DFT results

[r2SCAN+rVV10] orthorhombic PbSnTe3 (Pnma, orthorhombic): bulk modulus = 20 GPa
[HSE06 hybrid DFT] monoclinic ordered In0.25Ga0.75Sb0.5As0.5 (C2, monoclinic): calculated band gap = 0.77 eV
[r2SCAN meta-GGA] monoclinic As4Ba3Cu6Mg6P8Sr6(001) (C2/m, monoclinic): surface energy = 0.72 J/m2
[r2SCAN+rVV10] tetragonal Bi2Mg5Se2(101) (I-42d, tetragonal): surface energy = 0.71 J/m2
[r2SCAN meta-GGA] cubic Co32Fe16Si15 (Im-3m, cubic): calculated band gap = 0.00 eV
[r2SCAN+rVV10] trigonal AgKLiS4Sb (P3_1, trigonal): volume = 24.9 Å³/atom
[r2SCAN+rVV10] Rb(HNO3)6(NO3) (R3), no spin: formation energy = -0.57 eV/atom
[r2SCANh] K12Ti12TeS29 (C2): magnetic moment = 0.00 μB/atom
[r2SCAN meta-GGA] tetragonal Br4Cl2Na2Th (P4_2/mnm, tetragonal): density = 3.77 g/cm³, energy above competing phases = 16 meV/atom, cohesive energy = 3.82 eV/atom
[r2SCAN meta-GGA] monoclinic CsO5Ti2Tl(110) (Cm, monoclinic): surface energy = 0.48 J/m2
[r2SCAN meta-GGA] triclinic Ag23EuF48MgRh7 (P1, triclinic): density = 6.51 g/cm³, energy above competing phases = 15 meV/atom, cohesive energy = 3.52 eV/atom, states at Fermi level = 0.10 per eV per atom
[r2SCAN meta-GGA] trigonal F2Mg5O4 (P-3m1, trigonal): bulk modulus = 77 GPa